First-principles data

RPA@r²SCAN predicts that Sr₂SbBr [R3̄m] has a formation energy of -1.7 eV atom⁻¹.
PET-OMat-S (machine-learned potential) predicts that GdRuPd intermetallic [Imma] has a formation energy of -0.5 eV atom⁻¹.
PBEsol predicts that TiW intermetallic [Pm3̄m] has a formation energy of 0.1 eV atom⁻¹.
PET-OMat-S (machine-learned potential) gives K₂InGaS₄ (potassium indium gallium sulfide) [P1] (superlattice with 2/2 periodicity) a formation energy of -1.0 eV atom⁻¹.